MnPd3PtZn3 (space group Pmmm) was studied in LDA (remark: doubtful: it includes the strain energy of another functional's geometry), where its enthalpy of mixing ΔH_mix from the Pmmm end members MnPd₄Zn₃ and MnPt₄Zn₃ equals -14.12 meV/atom.